DFT results

[DFT (PBEsol)] ordered Hf₀.₅Zr₀.₅Fe₂ (No. 187): volume = 14 Å³ per atom
[vdW-DF] ordered GaP₀.₅As₀.₅ (No. 26): volume = 24 Å³ per atom
[PET-MAD-S 1.6 (machine-learned potential)] Ag3Zn (Pm-3m): volume = 17 Å³ per atom
[DFT-LDA] GaScMgO₄ (No. 160): volume = 11 Å³ per atom